Crystal & Symmetry & Case & Functional & Remark & Result \\
\hline
Ti$_2$V$_3$Mn & R$\bar{3}$m, rhombohedral & - & HSE06 & - & wavenumber of the lowest-lying optical phonon at the Brillouin zone centre (negative if imaginary) 176.9 1/cm \\
iron monosilicide (FeSi) & Pm$\bar{3}$m, cubic & +2% biaxial strain in the (110) plane, other dimensions held & LDA & - & wavenumber of the lowest-lying optical phonon at the Brillouin zone centre (negative if imaginary) 273.8 1/cm \\
ZrSi$_3$CGe$_3$ & R3m, rhombohedral & - & PBEsol & - & wavenumber of the lowest-lying optical phonon at the Brillouin zone centre (negative if imaginary) 50.18 1/cm \\
calcium magnesium oxide (CaMgO$_2$) & Pmmn, orthorhombic & - & r²SCAN & - & wavenumber of the lowest-lying optical phonon at the Brillouin zone centre (negative if imaginary) 102.5 1/cm; mean high-frequency relative permittivity 3.371; mean long-wavelength refractive index 1.836 \\
NaSe & Cmce & - & r²SCAN & doubtful: it relaxed to a cell whose proportions differ from the given one's by over 8% & wavenumber of the lowest-lying optical phonon at the Brillouin zone centre (negative if imaginary) 42.95 1/cm; mean high-frequency relative permittivity 4.894; mean long-wavelength refractive index 2.212 \\
C$_5$Si$_3$ & Pm, monoclinic & - & PBEsol & - & wavenumber of the lowest-lying optical phonon at the Brillouin zone centre (negative if imaginary) 264.6 1/cm \\
BaLaAuO$_4$ & I4mm, tetragonal & on the lattice of BaLaCuO4 & r²SCAN & - & wavenumber of the lowest-lying optical phonon at the Brillouin zone centre (negative if imaginary) 71.30 1/cm \\
Mg3Cd2ZnS6 & P-4m2 & - & PET-OMat-S (machine-learned potential) & - & wavenumber of the lowest-lying optical phonon at the Brillouin zone centre (negative if imaginary) 42.52 1/cm; mean κ$_{lat}$ (T = 300 K) 8.255 W/(m·K); phonon thermal conductivity perpendicular to the c-axis at 300 K 9.582 W/(m·K); c-axis phonon thermal conductivity κ$_{ph}$ at T = 300 K 5.602 W/(m·K); average lattice thermal conductivity of the isotopically pure crystal at 300 K 8.525 W/(m·K) \\